DFT results

With r2SCAN meta-GGA, we obtain for lanthanum nickel arsenide (LaNi₂As₂) (P4/nmm) a net magnetic moment μ of 0.00 μB per atom.
With r2SCAN+rVV10, we obtain for Sr₄OI₆ (P6₃mc) a net magnetic moment μ of 0.00 μB per atom.
With DFT (PBE), we obtain for Rb2BaVI6 (P21/c) a net magnetic moment μ of 0.00 μB per atom.
With r2SCAN+D3, we obtain for Mg(OH)Cl (P2₁/m) a net magnetic moment μ of 0.00 μB per atom.
With r2SCAN meta-GGA, we obtain for cerium cobalt silicide (CeCo₂Si₂) (I4/mmm) a net magnetic moment μ of 0.08 μB per atom.
With r2SCAN+U+rVV10, we obtain for sodium manganese iodide (Na₂Mn₃I₈) (R3̄m) a net magnetic moment μ of 0.00 μB per atom.
With r2SCAN0, we obtain for CaGeF6 (Fm-3m) a net magnetic moment μ of 0.00 μB per atom.
With r2SCAN meta-GGA, we obtain for ZnNi(CN)₂ (P3m1) a net magnetic moment μ of 0.00 μB per atom.
Calculations on Rb2O (P21/c) with r2SCAN+rVV10 yield a net magnetic moment μ of 0.00 μB per atom.
Calculations on ScSbO₃ (R3̄) with r2SCAN+D4 yield a net magnetic moment μ of 0.00 μB per atom.
With DFT (PBE), we obtain for lithium aluminum boride (LiAl₂B₂) (P3m1) a net magnetic moment μ of 0.00 μB per atom.
With r2SCAN+U, we obtain for manganese chromium fluoride (MnCrF₄) (I4₁md) a net magnetic moment μ of 0.67 μB per atom.
Calculations on potassium nickel aluminum oxide (KNi₂AlO₆) (P1) with r2SCAN+rVV10 yield a net magnetic moment μ of 0.00 μB per atom.
With r2SCAN0, we obtain for sodium calcium yttrium fluoride (NaCaY₂F₉) (P3̄) a net magnetic moment μ of 0.00 μB per atom.
Calculations on AgSbCl₆ (R3̄) with r2SCAN+rVV10 yield a net magnetic moment μ of 0.00 μB per atom.
Calculations on strontium ruthenium vanadium oxide (SrRuVO₅) (C2/c) with r2SCAN meta-GGA yield a net magnetic moment μ of 0.12 μB per atom.
With r2SCANh, we obtain for cesium titanium oxide (Cs₂TiO₃) (Cmcm) a net magnetic moment μ of 0.00 μB per atom.
Calculations on Zr₃O₄S₂ (Imm2) with r2SCAN meta-GGA yield a net magnetic moment μ of 0.00 μB per atom.
Calculations on lead manganese oxide (Pb₅Mn₂O₉) (Cm) with r2SCAN+U (remark: the magnetic order is undecided) yield a net magnetic moment μ of 0.00 μB per atom.
With HSE06 hybrid DFT, we obtain for potassium oxide (K₂O) (Imma) a net magnetic moment μ of 0.00 μB per atom.
Calculations on NbSeI (R3m) with r2SCAN+rVV10 (remark: the magnetic order is undecided) yield a net magnetic moment μ of 0.17 μB per atom.
Calculations on titanium platinum beryllium antimonide (Ti₃Pt₃BeSb₂) (P3m1) with r2SCAN meta-GGA yield a net magnetic moment μ of 0.00 μB per atom.
Calculations on YCu₄In intermetallic (F4̄3m) with r2SCAN meta-GGA yield a net magnetic moment μ of 0.00 μB per atom.
Calculations on Li5Ca3C6N3(CN2) (Cm) with r2SCAN meta-GGA yield a net magnetic moment μ of 0.00 μB per atom.